With DFT (PBEsol), we obtain for MgScSi2 (space group P4/mmm) a bulk modulus of 83 GPa. With DFT (PBEsol), we obtain for tetragonal W2InSi3 (space group P4mm, tetragonal) a bulk modulus of 182 GPa. Calculations on rhombohedral Sc2Se3 (scandium sesquiselenide) (space group R-3c, rhombohedral) with PET-OMAD-S (machine-learned potential) yield a bulk modulus of 67 GPa. With DFT (PBEsol), we obtain for Mg3Sc3Rh2 (space group P-62m) a bulk modulus of 83 GPa. With PET-OMAD-S (machine-learned potential), we obtain for tetragonal Si7C (space group I-42m, tetragonal) a bulk modulus of 109 GPa. With HSE06 hybrid DFT, we obtain for trigonal In7SnPb (space group P312, trigonal) a bulk modulus of 42 GPa. With DFT (PBEsol), we obtain for trigonal CdZn2Te3 (space group P31m, trigonal) a bulk modulus of 46 GPa. With SevenNet-0 (machine-learned potential), we obtain for ZrTi3Si2Ge2 (space group Pm) a bulk modulus of 120 GPa. Calculations on SrGeF6 (space group Fm-3m) with SevenNet-0 (machine-learned potential) yield a bulk modulus of 51 GPa. Calculations on cubic TiIrCoAl (space group F-43m, cubic) with PET-OMat-S (machine-learned potential) yield a bulk modulus of 193 GPa. Calculations on monoclinic CdSbP (space group C2, monoclinic) with PET-MAD-S 1.6 (machine-learned potential) yield a bulk modulus of 37 GPa. With MACE-MPA-0 (machine-learned potential), we obtain for cubic HfV4W (space group F-43m, cubic) a bulk modulus of 205 GPa. Calculations on V6Mo (space group R-3) with DFT (PBEsol) yield a bulk modulus of 210 GPa. Calculations on tetragonal V2Ru3Cu (space group P4/mmm, tetragonal) with DFT (PBEsol) yield a bulk modulus of 262 GPa. With DFT (PBEsol), we obtain for K4SeSO6 (space group P3m1) a bulk modulus of 29 GPa. Calculations on BeCdHgSe3 (space group P3m1) with PET-OMat-S (machine-learned potential) yield a bulk modulus of 49 GPa.